LDA gives CuAl3 (space group Pm-3m) an incompressibility of 106 GPa.

SevenNet-l3i5 (machine-learned potential) predicts that NbCrC (space group P3m1) has an incompressibility of 211 GPa.

PBEsol predicts that ordered CuGa0.5Al0.5O2 (space group P2/m) has an incompressibility of 174 GPa.

SevenNet-0 (machine-learned potential) gives CdZn11 (space group Pmm2) an incompressibility of 66 GPa.

EAM (force field) gives Ni5Au2 (space group C2/m) an incompressibility of 135 GPa.

MACE-MPA-0 (machine-learned potential) predicts that TiNbO4 (space group Pca21) has an incompressibility of 165 GPa.

MACE-MPA-0 (machine-learned potential) predicts that ordered Mg0.75Zn0.25O (space group Cmmm) has an incompressibility of 154 GPa.

r2SCAN gives Si3CO8 (space group C2) an incompressibility of 38 GPa.

PET-OMat-S (machine-learned potential) gives V2WNb (space group Fm-3m) an incompressibility of 196 GPa.

PET-OMAD-S (machine-learned potential) gives ZrGeO4 (space group I-4m2) an incompressibility of 178 GPa. In the lab, ZrGeO4 (I41/a) shows a bulk modulus of 238 GPa.

LDA predicts that fcc Cu has an incompressibility of 189 GPa. In the lab, Cu (Fm-3m) shows a bulk modulus of 133 GPa (298 K).

vdW-DF2 predicts that L12 Ni3Pt (space group Pm-3m) has an incompressibility of 159 GPa.